{"compound": "AlH2[MeC(NMe)2] on the Ru(0001) surface", "system": "Me-amd: N,N'-dimethylacetamidinate", "method": "optB88-vdW//rev-vdW-DF2", "remark": "the same calculation in rev-vdW-DF2 missed its lab check on binding energies; some starts fell apart, so it may be short-lived", "Gibbs free energy change on adsorption (harmonic) at 200 °C and 10 Pa [eV]": -2.16, "Gibbs free energy change on adsorption (harmonic) at 300 °C and 10 Pa [eV]": -1.90, "Gibbs free energy change on adsorption (harmonic) at 400 °C and 10 Pa [eV]": -1.63}
{"compound": "MoO2Cl/Mo(111)", "method": "RPBE//rev-vdW-DF2", "remark": "the same calculation in rev-vdW-DF2 missed its lab check on binding energies", "Gibbs free energy change on adsorption (harmonic) at 200 °C and 10 Pa [eV]": -3.81, "Gibbs free energy change on adsorption (harmonic) at 300 °C and 10 Pa [eV]": -3.50, "Gibbs free energy change on adsorption (harmonic) at 400 °C and 10 Pa [eV]": -3.19}